Simulation summary

formula, case, method, remark, thermodynamic transition level ε(+2/+1) referenced to the valence band maximum of monoclinic HfO2 [eV], (+2/+1) charge-state transition energy measured downward from the bottom of the monoclinic HfO2 conduction band [eV], "E_t − E_v (+2/+1), a-SiO2 [eV]", depth of the (+2/+1) defect level below the conduction band edge of amorphous SiO2 [eV], thermodynamic transition level ε(+1/0) referenced to the valence band maximum of monoclinic HfO2 [eV], (+1/0) charge-state transition energy measured downward from the bottom of the monoclinic HfO2 conduction band [eV]
vacant O site near the interface of (001)-oriented monoclinic HfO2 on amorphous SiO2, "a-SiO2 side, 0.6 Å from interface 1, local coordination 1 Hf + 1 Si", HSE06, one site in one model; a metastable level; this method missed its lab check, 4.87, 0.81, 5.41, 2.06, 3.39, 2.30